## (La, H)-codoped ZrO2 in the antipolar Pbca structure (3.12% cation and 1.56% anion substitution, respectively), zero stress, one Zr31LaO63H special quasirandom structure (SQS)
PBEsol results
remark: not checked against measurements
ΔE relative to the polar Pca2_1 phase: -8.3 meV per formula unit

## tetragonal (P42/nmc) HfO2 with N on 1.56% of the anion sites and F on 1.56% of the anion sites, stress-free, Hf32O62NF cell
LDA results
remark: the same calculation in r2SCAN+rVV10 missed its lab check
ΔE relative to the polar Pca2_1 phase: 72.6 meV per formula unit

## antipolar orthorhombic (Pbca) HfO2 with La on 12.5% of the cation sites and compensating vacancies on 3.12% of the O sites, with the dopants filling adjacent cation planes in turn, normal to the polar phase's a axis, Hf28La4O62 periodic cell, no epitaxial constraint, relaxed lattice
HSE06 on r2SCAN+rVV10 geometries results
remark: not checked against measurements
ΔE relative to the polar Pca2_1 phase: -17.8 meV per formula unit

## tetragonal (P42/nmc) ZrO2 with Sc on 12.5% of the cation sites and W on 6.25% of the cation sites, stress-free, one quasi-random Zr26Sc4W2O64 cell
r2SCAN+rVV10 results
remark: this method missed its lab check
ΔE relative to the polar Pca2_1 phase: -2.6 meV per formula unit

## antipolar orthorhombic (Pbca) ZrO2 with Ge on 6.25% of the cation sites and Ce on 6.25% of the cation sites, stress-free, one quasi-random Zr28Ge2Ce2O64 cell
PBEsol results
remark: not checked against measurements
ΔE relative to the polar Pca2_1 phase: 12.8 meV per formula unit

## HfO2 with the monoclinic P21/c structure and dual cation substitution by Sc (6.25%) and Mo (3.12%), zero stress, one Hf29Sc2MoO64 special quasirandom structure (SQS)
HSE06 on r2SCAN+rVV10 geometries results
remark: not checked against measurements
ΔE relative to the polar Pca2_1 phase: -66.8 meV per formula unit

## antipolar orthorhombic (Pbca) Hf0.5Zr0.5O2 co-doped with 12.5 cat.% Sc and 6.25 cat.% Mo, zero stress, one Hf13Zr13Sc4Mo2O64 special quasirandom structure (SQS)
r2SCAN+rVV10 results
remark: not checked against measurements
ΔE relative to the polar Pca2_1 phase: -5.4 meV per formula unit

## HfO2 with the monoclinic P21/c structure and dual cation substitution by Ca (3.12%) and Ta (6.25%), zero stress, one Hf29Ta2CaO64 special quasirandom structure (SQS)
r2SCAN+rVV10 results
remark: not checked against measurements
ΔE relative to the polar Pca2_1 phase: -41.3 meV per formula unit

## Al-doped m-ZrO2 (P21/c, 12.5% cation substitution, 3.12% of O sites vacant for charge compensation, dopants filling successive cation planes normal to the polar-phase c axis), Zr28Al4O62 periodic cell, no epitaxial constraint, relaxed lattice
LDA results
remark: not checked against measurements; the polar phase is strongly distorted; the monoclinic phase is strongly distorted
ΔE relative to the polar Pca2_1 phase: -12.4 meV per formula unit

## t-phase (P42/nmc) HfO2 containing 6.25 at.% Sr on a cation basis and compensating V_O on 3.12% of the O sites, with Sr successively filling adjacent cation planes parallel to (001) of the polar phase, Hf30Sr2O62 periodic cell, no epitaxial constraint, relaxed lattice
LDA results
remark: the same calculation in r2SCAN+rVV10 missed its lab check; the tetragonal cell is distorted, and is tetragonal only on average
ΔE relative to the polar Pca2_1 phase: 3.4 meV per formula unit

## P42/nmc-phase Hf0.5Zr0.5O2 whose cation sites are 3.12% Al and whose anion sites are 1.56% H, zero stress, one Zr16Hf15AlO63H special quasirandom structure (SQS)
HSE06 on r2SCAN+rVV10 geometries results
remark: the same calculation in r2SCAN+rVV10 missed its lab check
ΔE relative to the polar Pca2_1 phase: 38.1 meV per formula unit

## antipolar orthorhombic (Pbca) ZrO2 co-doped with 12.5 cat.% La and 6.25 cat.% W, zero stress, one Zr26La4W2O64 special quasirandom structure (SQS)
LDA results
remark: not checked against measurements
ΔE relative to the polar Pca2_1 phase: -1.7 meV per formula unit

## monoclinic ZrO2 of space group P21/c doped with Nb at a 6.25% cation-site fraction and N at a 3.12% anion-site fraction, zero stress, one Zr30Nb2O62N2 special quasirandom structure (SQS)
r2SCAN+rVV10 results
remark: not checked against measurements
ΔE relative to the polar Pca2_1 phase: -40.3 meV per formula unit

## Hf0.5Zr0.5O2 with the monoclinic P21/c structure and dual cation substitution by Sr (3.12%) and W (3.12%), zero stress, one Hf15Zr15SrWO64 special quasirandom structure (SQS)
PBEsol results
remark: not checked against measurements
ΔE relative to the polar Pca2_1 phase: -46.4 meV per formula unit

## Pbcn-phase HfO2 with Al and V substituting 3.12% and 3.12% of the cations, respectively, zero stress, one Hf30AlVO64 special quasirandom structure (SQS)
HSE06 on r2SCAN+rVV10 geometries results
remark: not checked against measurements
ΔE relative to the polar Pca2_1 phase: -29.0 meV per formula unit

## tetragonal (P42/nmc) ZrO2 with La on 12.5% of the cation sites and Mo on 6.25% of the cation sites, stress-free, one quasi-random Zr26La4Mo2O64 cell
HSE06 on r2SCAN+rVV10 geometries results
remark: the same calculation in r2SCAN+rVV10 missed its lab check; the tetragonal cell is distorted, and is tetragonal only on average
ΔE relative to the polar Pca2_1 phase: -35.5 meV per formula unit

## tetragonal (P42/nmc) HfO2 with Mg on 3.12% of the cation sites and Ta on 6.25% of the cation sites, stress-free, one quasi-random Hf29Ta2MgO64 cell
LDA results
remark: the same calculation in r2SCAN+rVV10 missed its lab check
ΔE relative to the polar Pca2_1 phase: 63.1 meV per formula unit

## Hf0.5Zr0.5O2 with the monoclinic P21/c structure and dual cation substitution by Ca (3.12%) and Ta (6.25%), zero stress, one Zr15Hf14Ta2CaO64 special quasirandom structure (SQS)
PBEsol results
remark: not checked against measurements
ΔE relative to the polar Pca2_1 phase: -54.0 meV per formula unit

## (Sc, H)-codoped Hf0.5Zr0.5O2 in the antipolar Pbca structure (6.25% cation and 3.12% anion substitution, respectively), zero stress, one Hf15Zr15Sc2O62H2 special quasirandom structure (SQS)
LDA results
remark: not checked against measurements
ΔE relative to the polar Pca2_1 phase: -11.6 meV per formula unit

## HfO2 with the monoclinic P21/c structure and dual cation substitution by La (6.25%) and P (6.25%), zero stress, one Hf28La2P2O64 special quasirandom structure (SQS)
r2SCAN results
remark: not checked against measurements; the polar phase is strongly distorted
ΔE relative to the polar Pca2_1 phase: -47.0 meV per formula unit

## tetragonal (P42/nmc) Hf0.5Zr0.5O2 with Eu on 12.5% of the cation sites and compensating vacancies on 3.12% of the O sites, stress-free, one quasi-random Hf14Zr14Eu4O62 cell
r2SCAN+rVV10 results
remark: this method missed its lab check; the tetragonal cell is distorted, and is tetragonal only on average; nearer to cubic than to tetragonal
ΔE relative to the polar Pca2_1 phase: -26.7 meV per formula unit

## monoclinic ZrO2 of space group P21/c doped with Y at a 6.25% cation-site fraction and Cl at a 3.12% anion-site fraction, zero stress, one Zr30Y2O62Cl2 special quasirandom structure (SQS)
r2SCAN+rVV10 results
remark: not checked against measurements
ΔE relative to the polar Pca2_1 phase: -42.1 meV per formula unit

## (Zn, W)-codoped t-ZrO2 (P42/nmc) with dopants on 3.12% and 3.12% of cation sites, respectively, zero stress, one Zr30ZnWO64 special quasirandom structure (SQS)
LDA results
remark: the same calculation in r2SCAN+rVV10 missed its lab check
ΔE relative to the polar Pca2_1 phase: 2.6 meV per formula unit

## t-ZrO2 (P42/nmc) doped with N and H at 3.12% and 3.12% of the anion positions, respectively, Zr32O60N2H2 periodic cell, no epitaxial constraint, relaxed lattice
HSE06 on r2SCAN+rVV10 geometries results
remark: the same calculation in r2SCAN+rVV10 missed its lab check
ΔE relative to the polar Pca2_1 phase: 26.3 meV per formula unit